DFT results

Ba₂Ga₄SeS₃Te₄ (Pm, #6) was studied in TASK, where its calculated electronic band gap equals 2.1 eV.

Within DD-r2SCANH, ScO2 (C2/m) is found to have a calculated electronic band gap of 6.2 eV.